N on O's site next to a vacancy of Al in θ-Al2O3 in C2/m (charge +3, at a 3-fold site of O, Cs symmetry, local vibrational mode: the highest of 2) was studied in DFT-r2SCAN, where its KE(defect N)/KE(mode) equals 0.71, its proportion of the vibrational mode's kinetic energy carried by an O neighbour 1.33 Å away from the N of the defect (greater share of 2 such neighbours) equals 0.12 and its fraction of the mode's kinetic energy on an O atom 1.33 Å from the defect's N (smaller fraction of 2 such atoms) equals 0.11.
An O atom (bonded to 2 In and 1 Zn; 3.02 Å from the defect) at an O vacancy holding two H (charge 0; as two H on metals; the missing O was bonded to 3 In; nearest metals In at 1.7 Å, In at 2.3 Å, In at 2.3 Å, In at 3.1 Å and In at 3.6 Å) in amorphous In-Ga-Zn oxide (In:Ga:Zn = 10:1:1) was studied in LAK on r2SCAN geometries (remark: such values missed their lab check; a learned potential made the glass), where its ¹⁷O quadrupolar coupling constant C_Q equals 4.13 MHz.